Calculated properties

Compound  Space group  Functional  Remark  Result
Ga3O3(AsO4)  R3m  DFT (r2SCAN)  signs depend on the cell's orientation  SHG coefficient d33 0.68 pm/V; SHG coefficient d31 -0.41 pm/V; SHG coefficient d22 -0.18 pm/V
AgGaSiSe4  I-4  DFT (r2SCAN)  signs depend on the cell's orientation  SHG coefficient d14 33.1 pm/V; SHG coefficient d31 -11.6 pm/V